DFT results

Task: estimate the PBEsol result for ordered Mg0.75Zn0.25Se in No. 12.
Answer: minimum optical phonon frequency ω_min at the Γ point (imaginary modes negative) 69.81 1/cm

Q: What does PBEsol give for SrCaPCl in No. 47 (on the lattice of SrCaPBr)?
A: The minimum optical phonon frequency ω_min at the Γ point (imaginary modes negative) is 73.77 1/cm.

Q: What does PET-OMAD-S+D3(BJ) (machine-learned potential) give for CdZnBr2I2 in Pmm2?
A: The minimum optical phonon frequency ω_min at the Γ point (imaginary modes negative) is 23.62 1/cm.

Task: estimate the PBE result for MgZnSe2 in P3m1.
Answer: minimum optical phonon frequency ω_min at the Γ point (imaginary modes negative) 44.86 1/cm

Task: estimate the SevenNet-l3i5 (machine-learned potential) result for CrMnS2 in No. 123.
Answer: minimum optical phonon frequency ω_min at the Γ point (imaginary modes negative) 64.98 1/cm

Task: estimate the PBE result for NaMgAs in P4/nmm (+1.5% uniaxial strain along [001]).
Answer: minimum optical phonon frequency ω_min at the Γ point (imaginary modes negative) 83.48 1/cm

Task: estimate the PBEsol result for In2AlN2As in No. 156.
Answer: minimum optical phonon frequency ω_min at the Γ point (imaginary modes negative) 33.47 1/cm

Q: What does PBEsol give for Hf2GeSiO8 in No. 82?
A: The minimum optical phonon frequency ω_min at the Γ point (imaginary modes negative) is 139.4 1/cm, the average electronic part of the relative permittivity is 4.507, the orientationally averaged refractive index in the long-wavelength limit is 2.123 and the birefringence n_∥ − n_⊥ relative to the optic axis is -0.040.

Q: What does PET-OMat-S (machine-learned potential) give for Mo3Cr3Pb2 in No. 155?
A: The minimum optical phonon frequency ω_min at the Γ point (imaginary modes negative) is 65.78 1/cm.

Q: What does PBEsol give for ordered Ga0.75Al0.25N in No. 38 (-1% uniaxial strain along [010])?
A: The minimum optical phonon frequency ω_min at the Γ point (imaginary modes negative) is 133.8 1/cm, the average electronic part of the relative permittivity is 5.507 and the orientationally averaged refractive index in the long-wavelength limit is 2.347.

Task: estimate the MACE-MPA-0 (machine-learned potential) result for Ni4TiSiO8 in No. 216.
Answer: minimum optical phonon frequency ω_min at the Γ point (imaginary modes negative) 139.2 1/cm

Q: What does PBEsol give for ordered Ta0.5Nb0.5Si in No. 71?
A: The minimum optical phonon frequency ω_min at the Γ point (imaginary modes negative) is -80.64 1/cm.

Task: estimate the PET-OMat-S+D3(BJ) (machine-learned potential) result for ordered AlP0.25As0.75 in No. 160.
Answer: minimum optical phonon frequency ω_min at the Γ point (imaginary modes negative) 57.35 1/cm

Task: estimate the PET-OMat-S (machine-learned potential) result for C15 HfNi2.
Answer: minimum optical phonon frequency ω_min at the Γ point (imaginary modes negative) 82.49 1/cm

Task: estimate the PET-MAD-S 1.6 (machine-learned potential) result for rock salt ScN in No. 225 (-0.75% biaxial strain in the (001) plane).
Answer: minimum optical phonon frequency ω_min at the Γ point (imaginary modes negative) 355.4 1/cm

Task: estimate the PET-OMat-S+D3(BJ) (machine-learned potential) result for Ba2SnTiO6 in No. 225 (+2% biaxial strain in the (001) plane).
Answer: minimum optical phonon frequency ω_min at the Γ point (imaginary modes negative) 112.3 1/cm

Q: What does r2SCAN give for MgS2 in No. 166 (started as C2/m)?
A: The minimum optical phonon frequency ω_min at the Γ point (imaginary modes negative) is 167.5 1/cm, the average electronic part of the relative permittivity is 5.382 and the orientationally averaged refractive index in the long-wavelength limit is 2.320.

Task: estimate the MACE-MPA-0 (machine-learned potential) result for ZrSiC2 in No. 186.
Answer: minimum optical phonon frequency ω_min at the Γ point (imaginary modes negative) 59.02 1/cm

Task: estimate the r2SCAN result for Pt3Au in No. 221.
Answer: minimum optical phonon frequency ω_min at the Γ point (imaginary modes negative) 110.6 1/cm

Task: estimate the PBEsol result for HfWAl in P-6m2.
Answer: minimum optical phonon frequency ω_min at the Γ point (imaginary modes negative) -72.10 1/cm

Task: estimate the SevenNet-l3i5 (machine-learned potential) result for LaYV2O6 in No. 164.
Answer: minimum optical phonon frequency ω_min at the Γ point (imaginary modes negative) -138.6 1/cm

Task: estimate the PET-OMAD-S (machine-learned potential) result for TeP2 in No. 194 (remark: doubtful: it relaxed to a cell whose proportions differ from the given one's by over 8%).
Answer: minimum optical phonon frequency ω_min at the Γ point (imaginary modes negative) -39.45 1/cm

Task: estimate the MACE-MPA-0 (machine-learned potential) result for NiIn3 in No. 71.
Answer: minimum optical phonon frequency ω_min at the Γ point (imaginary modes negative) 42.28 1/cm

Q: What does PET-MAD-S 1.6 (machine-learned potential) give for HfTaW2Mo2 in Imm2?
A: The minimum optical phonon frequency ω_min at the Γ point (imaginary modes negative) is 123.4 1/cm.

Task: estimate the PET-OMat-S (machine-learned potential) result for Co3InO6 in R3.
Answer: minimum optical phonon frequency ω_min at the Γ point (imaginary modes negative) 156.5 1/cm

Q: What does LDA give for Ba2PCl in No. 166?
A: The minimum optical phonon frequency ω_min at the Γ point (imaginary modes negative) is 77.48 1/cm.

Task: estimate the SevenNet-l3i5 (machine-learned potential) result for ordered Sn0.25Si0.75 in No. 42 (-0.75% biaxial strain in the (010) plane).
Answer: minimum optical phonon frequency ω_min at the Γ point (imaginary modes negative) 133.6 1/cm

Task: estimate the PBEsol result for ordered Al0.5In0.5N in No. 166.
Answer: minimum optical phonon frequency ω_min at the Γ point (imaginary modes negative) 184.3 1/cm and average electronic part of the relative permittivity 7.349

Q: What does MACE-MPA-0 (machine-learned potential) give for Nb4WSi in P4/mcc?
A: The minimum optical phonon frequency ω_min at the Γ point (imaginary modes negative) is 60.73 1/cm.

Task: estimate the PBEsol result for β-BeO.
Answer: minimum optical phonon frequency ω_min at the Γ point (imaginary modes negative) 181.3 1/cm and average electronic part of the relative permittivity 3.045
In experiments on BeO (wurtzite, P63mc), the electronic permittivity is 3.

Task: estimate the PBEsol result for CoF2 in No. 136 (remark: doubtful).
Answer: minimum optical phonon frequency ω_min at the Γ point (imaginary modes negative) 59.49 1/cm

Q: What does rigid-ion Morse (force field) give for theta-Al2O3 in C2/m (+1% biaxial strain in the (001) plane)?
A: The minimum optical phonon frequency ω_min at the Γ point (imaginary modes negative) is 180.9 1/cm.